DFT results

Ge$_2$Br(0001) surface (P$\bar{3}$m1) by r2SCAN+rVV10 => E$_{vac}$ − E$_{VBM}$ 5.69 eV
Mg$_2$In$_2$SeS$_4$(0001) surface (P$\bar{3}$m1) by r2SCAN+rVV10 => E$_{vac}$ − E$_{VBM}$ 5.40 eV
Pb$_3$Cd$_2$O$_8$(10$\bar{1}$0) surface (P6$_3$mc) by DFT-r2SCAN => E$_{vac}$ − E$_{VBM}$ 6.56 eV
BiCoTe(210) surface (P2$_1$3), without spin polarization by r2SCAN+rVV10 => E$_{vac}$ − E$_{VBM}$ 4.66 eV
CsLa$_2$Ag$_3$Te$_5$(010) surface (Cmcm) by r2SCAN+rVV10 => E$_{vac}$ − E$_{VBM}$ 3.65 eV
KTa(BO$_3$)$_2$(0001) surface (R$\bar{3}$) by DFT-r2SCAN => E$_{vac}$ − E$_{VBM}$ 4.94 eV
Ga3Al3O8 (P-1), (10-1) surface by DFT-r2SCAN => E$_{vac}$ − E$_{VBM}$ 7.93 eV
BeSiS$_3$(101) surface (P4$_2$/mnm) by r2SCAN+rVV10 => E$_{vac}$ − E$_{VBM}$ 6.61 eV